monoclinic CdO6Sr5 (C2/m) by DFT (PBEsol) (remark: without LO-TO splitting) => ω_max(Γ) 432 cm⁻¹
orthorhombic ordered In0.6Ga0.4As (Imm2) by r2SCAN meta-GGA => Γ-point frequency of the computational cell's topmost phonon branch 251.8 cm⁻¹